Calculated properties

| Formula | Symmetry | Case | Theory | Remark | Result |
|---|---|---|---|---|---|
| breakdown of Mo(PF3)6* into Mo(PF3)5* and PF3* on an Mo(110) surface carrying a preadsorbed I layer of 3.4 atoms per nm² | - | surface cell area 1.75 nm² | optB88-vdW//rev-vdW-DF2 | this method puts whole depositions too far uphill; a ligand is bound by another atom than usual; an adsorbed state may be short-lived | reaction energy with each species adsorbed separately -1.68 eV |
| amorphous-phase SnO2 | - | reaction Sn-O + H2 → Sn-H + H-O of one molecule with one Sn-O bond, post-reaction configuration for one typical 2.03 Å bond, original first shell of the attacked Sn: 6 O, of the leaving O: 3 Sn at 107° and 127° to the bond | r²SCAN+rVV10 | a learned potential made the glass; other bonds change too; reducing the cations instead may be far more favourable; the attacked bond doesn't fully break | d(Sn–O) between the attacked and leaving atoms 2.33 angstrom; Sn–H attack distance (target atom to the attacking atom of the molecule) 1.79 angstrom; H···H distance (attacking atom of the molecule to transferred atom) 2.45 angstrom; distance between the leaving O and the transferred H 0.98 angstrom |
| regular Ga atom (as a self-trapping site) near the interface of amorphous SiO2 on amorphous InGaZnO4 | - | 4-coordinated site (all O) in amorphous InGaZnO4, 2.0 Å away from interface 1 | HSE | one site in one model | total spin magnetic moment (q = 0) 0.00 μB |
| subsurface phosphorus occupying an interstitial position in Si-terminated IrSi(011) | - | lattice parameters ordered b < a < c, 1.3 atoms nm⁻² P, minimum-energy site 2.15–4.3 Å into the slab | BEEF-vdW on rescaled rev-vdW-DF2 geometries | the same calculation in rev-vdW-DF2 missed its lab check on pure metals; a whole plane shifted sideways, so it may depend on the slab's size | phosphorus absorption energy (gas reference: PH3 minus 3/2 H2, negative for exothermic uptake) 2.09 eV; energy relative to adsorbed P 2.79 eV |
| O dangling bond (backed by two Al) with F in place of the O near the interface of amorphous Al2O3 on monolayer MoS2 | - | depth in a-Al2O3 = 1.7 Å, relative to interface 1 | r²SCAN+rVV10 | one site in one model; shallow levels aren't counted | thermodynamically stable charge state over the entire 1L-MoS2 band gap 0.00 e |
| monoclinic zirconium(IV) oxide | - | niobium-on-zirconium substitution neighboring hydrogen at an interstitial site, charge +1, spin 1/2, about C1 symmetry, nucleus: Nb with 7 O at 2.05 to 2.21 Å and 1 H at 2.34 Å, part of the defect and with the most spin | HSE | transition-metal guests' couplings missed their lab check; much of the isotropic part may be the PAW potential's error; the PAW potential put a test molecule's isotropic part far off; the orbital term is left out, and may be large | smallest-magnitude principal value of the ⁹³Nb hyperfine tensor -133 MHz; intermediate-magnitude ⁹³Nb A-tensor eigenvalue -183 MHz; largest-magnitude principal value of the ⁹³Nb hyperfine tensor -464 MHz; core contribution to the ⁹³Nb Fermi contact term -48.9 MHz |
| BiSbTe3 | P2/m, No. 10 | palladium-on-antimony substitution, ordered phase of the alloy | r²SCAN+rVV10 | - | closest palladium–tellurium distance, charge state 0 2.73 angstrom; palladium displacement from the lattice site in the 0 charge state 0.24 angstrom; closest palladium–tellurium distance, charge state -1 2.69 angstrom; palladium displacement from the lattice site in the -1 charge state 0.25 angstrom; closest palladium–tellurium distance, charge state -3 2.63 angstrom; palladium displacement from the lattice site in the -3 charge state 1.63 angstrom |
| t-hafnium(IV) oxide | - | scandium-on-hafnium substitution | HSE | less sure for a partly filled d or f shell; the host's gap may be too narrow; not checked against measurements | (+/-) CTL above the VBM 1.56 eV; (+/-) CTL below the CBM 4.78 eV |
| gaseous SbH2(NHtBu) | - | name: (tert-butylamido)dihydridoantimony | binary-encounter-Bethe (BEB) theory on Hartree-Fock orbitals with an ωB97M-V threshold | not checked against measurements | electron-impact TICS at 10 eV 0.402 Å²; electron-impact TICS at 12 eV 1.19 Å²; electron-impact TICS at 15 eV 3.03 Å²; electron-impact TICS at 20 eV 7.11 Å²; electron-impact TICS at 30 eV 13.0 Å²; electron-impact TICS at 50 eV 17.5 Å² |
| one Sc atom on free-standing monolayer 1T-TiS2 with one S vacancy in the upper face | - | where it lands from above, in a periodic sheet of 47 atoms | r²SCAN+rVV10 | - | work function of the face carrying the atom 5.09 eV |
| pristine C54 TiSi2(001) | - | Mo atom (in Cl3Mo; bonded to 3 Cl, and to 2 Si and 2 Ti of the surface) of reacted MoCl5 (split into Cl3Mo (on Si and Ti) and 2 × Cl (on Ti)), surface coverage 0.64 nm⁻² | r²SCAN ΔSCF on r²SCAN+rVV10 geometries | not checked against measurements; the thin slab distorts; the surface is metastable, as it has a lower form; may be in another magnetic state; other products may be lower; about the mean of a spin-split line; less sure for a transition metal in a compound | Mo 3d5/2 core-level shift vs. Mo bonded to 6 C in gaseous molybdenum hexacarbonyl (adsorbate-free surface work function added) -3.51 eV; initial-state part of the Mo 3d5/2 shift (relative to Mo bonded to 6 C in gaseous hexacarbonylmolybdenum, after adding the adsorbate-free surface's work function) -0.14 eV; final-state (screening) part of the Mo 3d5/2 shift (relative to Mo bonded to 6 C in gaseous hexacarbonylmolybdenum, after adding the adsorbate-free surface's work function) -3.37 eV |
| perovskite-phase BaTiO3 with 1 bismuth and 1 sodium co-substituted for barium in every 8 formula units | - | zero-stress geometry with Cm symmetry, lowest-energy atomic arrangement found, axes chosen so that apc ≤ bpc ≤ cpc | r²SCAN+rVV10 | not checked against measurements; functionals give different space groups | cell length a 3.936 angstrom; unit-cell dimension b 3.936 angstrom; cell parameter along the c axis 4.104 angstrom; volume per formula unit 63.57 Å^3; mean metal–anion–metal bridging angle between octahedra 170.1 ° |
| gaseous MeSO3H | - | name: methanesulfonic acid | G0W0@ωB97X-D3(BJ)//ωB97X-D3(BJ) | - | electron binding energy of occupied level 1, numbered downward from the highest with degenerate levels taken together 11.9 eV; electron binding energy of occupied level 2, numbered downward from the highest with degenerate levels taken together 12.4 eV; electron binding energy of occupied level 3, numbered downward from the highest with degenerate levels taken together 13.1 eV; electron binding energy of occupied level 4, numbered downward from the highest with degenerate levels taken together 14.0 eV; electron binding energy of occupied level 5, numbered downward from the highest with degenerate levels taken together 15.4 eV; electron binding energy of occupied level 6, numbered downward from the highest with degenerate levels taken together 15.9 eV |
| SiO2 on (11-20)-oriented SiC (4H polytype) | - | added Si atom (bonded to 2 O at 1.60 to 1.77 Å and 2 C at 1.71 to 1.89 Å; 0.3 Å into the 4H-SiC from the interface) at Si on C's site (charge +2; 0.3 Å into the 4H-SiC from the interface) in a stack | HSE | one small model of the interface; includes a wider rearrangement of the stack; atoms move off their sites | IAO-derived net atomic charge q(Si) in the ground state 1.37 e |
| amorphous In-Ga-Zn oxide (In:Ga:Zn = 3:2:1) | - | O atom (bonded to 3 In and 1 Ga; 2.46 Å from the defect) at an O vacancy (charge +2; the missing O was bonded to 1 In, 1 Ga and 2 Zn; nearest metals Ga at 2.3 Å, Zn at 2.3 Å, Zn at 2.5 Å, In at 2.6 Å and Zn at 3.1 Å) | HSE06 on r²SCAN geometries | such values missed their lab check; a learned potential made the glass; the sign means little, as η is near 1 | ¹⁷O quadrupolar coupling constant C_Q 3.51 MHz |
| (0001) surface of α-quartz SiO2 bearing 9.7 geminal silanols per nm² | - | one impact of a neutral 25 eV Ar atom, normally incident, impact parameters 1.53 Å (O, at the top) and 1.77 Å (H, 0.1 Å below the top), 0 K, depth zero at the highest host atom, positive inward, negative outward | r²SCAN molecular dynamics | one trajectory, not a mean | distance of the incident particle from the nearest target atom 1.2 fs into the simulation 3.34 angstrom; distance of the incident particle from the nearest target atom 7.1 fs into the simulation 2.78 angstrom; distance of the incident particle from the nearest target atom 13 fs into the simulation 2.29 angstrom; distance of the incident particle from the nearest target atom 19 fs into the simulation 1.97 angstrom; distance of the incident particle from the nearest target atom 25.3 fs into the simulation 2.02 angstrom; distance of the incident particle from the nearest target atom 32.4 fs into the simulation 1.75 angstrom |
| bilayer of a-Al2O3 on top of a-In3GaZn2O8 | - | Zn atom (bonded to 4 O at 1.91 to 2.05 Å; 1.7 Å from the defect's centre; 5.2 Å into the amorphous In3GaZn2O8 from the interface) at an O vacancy (charge +2; 5.2 Å into the amorphous In3GaZn2O8 from the interface) in a stack | r²SCAN ΔSCF on HSE06 geometries | atoms' shifts narrowly missed their lab check; one small model of the interface; includes a wider rearrangement of the stack | EB(Zn 2p, with defect) − EB(Zn 2p, same atom without defect) 0.58 eV |
| c-diindium trioxide | - | selenium-on-oxygen substitution, charge state +4, Se relaxed off-center, resembling an interstitial–vacancy pair | GGA-PBEsol | - | Se–O distance for the 2 nearest O atoms among the neighbors of Se and of its initial site 1.79 angstrom; Se–O stretching force constant for the 2 nearest O atoms among the neighbors of Se and of its initial site 17.4 eV/Å²; minimum selenium–indium separation within the combined coordination environment of Se and its starting site 2.64 angstrom; longitudinal spring constant between selenium and its nearest indium atom among the neighbors of its relaxed and initial positions 6.0 eV/Å²; d(Se–In) for the 2nd closest In neighboring Se or its starting site 3.03 angstrom; longitudinal force constant between Se and the 2nd nearest of the In atoms neighboring it or its starting site 1.8 eV/Å² |
| substitutionally Te-doped InAlP2 (P-4m2, 1.56% of P sites, 3.4×10²⁰ cm⁻³) | - | non-SOC calculation, ordered alloy host at its undoped r2SCAN lattice constants, periodic neutral impurity array | LAK on r²SCAN geometries | not checked against measurements; the sampled k-points may miss some valleys | EF relative to the CB edge 0.165 eV |
| amorphous indium zinc oxide with an atomic In:Zn ratio of 1:1 | - | O atom (bonded to 3 In and 1 Zn; 3.99 Å from the defect) at interstitial H (charge +1; as a hydroxyl; nearest metals In at 2.6 Å, Zn at 2.6 Å, In at 2.6 Å, In at 2.7 Å and In at 3.2 Å) | LAK on r²SCAN geometries | such values missed their lab check; a learned potential made the glass | ¹⁷O quadrupolar coupling constant C_Q 2.15 MHz |
| Ge(100)-p(2×2) (clean, buckled dimers) | - | Pt atom (in C8H13Pt; bonded to 7 C, and to Ge of the surface) of reacted Pt(MeCp)Me3 (split into C8H13Pt (on Ge) and CH3 (on Ge)), surface coverage 0.78 nm⁻² | r²SCAN on r²SCAN+rVV10 geometries | other products may be lower | Q_Bader of Pt (ground state) 0.21 e; Pt Bader charge (core-hole state, incl. hole charge) 0.23 e; adsorbate Bader electron gain in the core-hole state (overstates charge transfer) 0.41 |
| 2H-aluminium nitride | - | sulfur-on-nitrogen substitution neighboring a titanium-on-aluminum substitution, charge +1, spin 1/2, about Cs symmetry, nucleus: Al with 3 N at 1.85 to 1.86 Å and 1 S at 2.21 Å, 3.79 Å from the atom with the most spin, mean of 2 alike | PBEsol on HSE06 geometries | the isotropic part lacks core polarization | a_iso(²⁷Al) 14.8 MHz; ²⁷Al anisotropic hyperfine constant b (A∥ = a + 2b) 1.63 MHz |
| amorphous gallium zinc oxide with an atomic Ga:Zn ratio of 1:2 | - | O atom (neighbours Zn at 1.92 Å (which has 3 O), Zn at 1.95 Å (4 O), Zn at 1.97 Å (4 O), Zn at 2.10 Å (4 O); 2.84 Å from the defect) at an O vacancy holding one H (charge 0; as H on metal; the missing O was bonded to 4 Zn; nearest metals Zn at 1.5 Å, Zn at 1.6 Å, Zn at 1.8 Å, Zn at 2.4 Å and Zn at 3.5 Å) | r²SCAN | not checked against measurements; a learned potential made the glass; this form is never the stable one in HSE06 | A_iso(¹⁷O) -45.5 MHz; principal ¹⁷O hyperfine coupling constant of smallest magnitude -34.3 MHz; intermediate-magnitude principal value of the ¹⁷O hyperfine tensor -34.4 MHz; principal value of A(¹⁷O) with the largest magnitude -67.7 MHz |
| gaseous MoCl(NCMe) | - | name: (acetonitrile)chloromolybdenum | ωB97M-V//ωB97X-D3(BJ) | - | Mo 4d character of the excess-electron orbital in the rearranged anion 77 %; N 2p character of the excess-electron orbital in the rearranged anion 8 %; Cl 3p character of the excess-electron orbital in the rearranged anion 8 %; C 2p character of the excess-electron orbital in the rearranged anion 4 %; rms radius of the added electron's orbital after rearrangement of the anion 1.5 angstrom |
| BH3* decomposition to BH2* and H* on the (10-15) face of ruthenium carrying 1.8 acetylacetonate groups per square nanometer | - | 1.69 nm² cell, acac: acetylacetonate | harmonic transition-state theory on r²SCAN+rVV10//rev-vdW-DF2 | the same calculation in rev-vdW-DF2 missed its lab check on clean surfaces' barriers; the barrier may be too high, as the path starts above the reactants' lowest state; any barrier to entering the layer is left out | common logarithm of the reaction probability per surface collision from the gas phase at 300 °C, layer blocking not included 0.0 |
| monoclinic gallium sesquioxide | - | phosphorus-on-oxygen substitution, on the O site with 4 Ga neighbours at a mean 2.01 Å, and after taking an electron on the O site with 3 Ga neighbours at a mean 1.87 Å, net spin 0 μB at charge +7 and 1 μB at charge +6 | DD-r²SCAN | it has rearranged away from the named sites; the same atoms are lower as another defect; one charge is never the lowest (negative U); an unsure charge correction; one vibration describes it poorly; from an extrapolated curve; such barriers missed their lab check, and real ones can be far lower | ΔEb for electron capture, q = +7 (classical, from potential energy curves along the configuration coordinate) 0.07 eV; Marcus barrier height for electron trapping at the defect with charge +7 0.02 eV |
| reaction [Ga(C3H2O4)2(H2O)2]⁻(aq) + C3H2O4²⁻(aq) ⇌ [Ga(C3H2O4)3]³⁻(aq) + 2 H2O | - | ligand, in any protonation state: malonate | ωB97M-V/C-PCM//B3LYP-D4 with no outer waters | the same calculation in ωB97M-V/SMD missed its lab check | log10 K_assoc at T = 25 °C 17.1 |
| Ir(acac)(CO)2* → Ir(acac)(CO)* + CO* on Ir(211) (H precoverage 5.5 nm⁻²) | - | 1.82 nm² cell, acac: acetylacetonate | harmonic transition-state theory on RPBE//rev-vdW-DF2 | may be too fast, as any rise to the separated fragments isn't counted | common logarithm of the reaction probability per surface collision from the gas phase at 300 °C, layer blocking not included -2.1 |
| reaction H2* → 2 H* on Al-terminated γ-TiAl(110) precovered with 11.0 Cl per nm² | - | surface cell area 1.37 nm² | harmonic transition-state theory on r²SCAN+rVV10//rev-vdW-DF2 | the same calculation in rev-vdW-DF2 missed its lab check on clean surfaces' barriers; the surface itself rearranges; the layer rearranges into a lower form than its reference; the layer has a lower arrangement that the search missed; the barrier may be too high, as the path starts above the reactants' lowest state; counts from the reactant's rearranged layer; the top may be too high, as its layer is in a higher form than the reactant's; may include a further rebuilding of the surface; the layer is metastable; the saddle is mainly another motion than the bond's breaking; the slab's lower magnetic state isn't used | log10 kf(200 °C) in s⁻¹ -6.5; log10 kf(300 °C) in s⁻¹ -3.6; log10 kf(400 °C) in s⁻¹ -1.5 |
| zinc-blende SiGe | F-43m | vacancy of Si next to interstitial H, an ordered alloy, net spin 2 μB at charge -1 and 1 μB at charge -2 | HISS | the spin is unsure | mass-weighted atomic displacement between the relaxed -1 and -2 charge states 2.60 amu^½ Å; maximum ionic displacement between the -1 and -2 charge states 0.14 angstrom |
| adsorbed Zn4 cluster on otherwise adsorbate-free wurtzite ZnO(10-10) | - | best structure from the search, no reaction with the substrate | r²SCAN+rVV10 | this method missed its lab check | Eb/n relative to isolated adatoms (positive = attractive) 0.07 eV; adatom detachment energy (one atom, final state an isolated adatom) 0.42 eV; E/atom above the bulk metal 0.53 eV; cohesive energy per atom of the adsorbed cluster, including its bonding to the surface, vs. free atoms (positive = bound) 1.16 eV; E_2 + E_2 − EN (adsorbed clusters, N the total number of atoms) 0.54 eV |
| substitutional Si at the B site with an adjacent H adatom in a freestanding h-BN monolayer | - | - | dielectric-dependent range-separated hybrid r²SCAN | a charge is only barely stable; such values missed their lab check | (+/0) CTL above the VBM 0.05 eV; CTL (+1/0) w.r.t. vacuum -7.79 eV |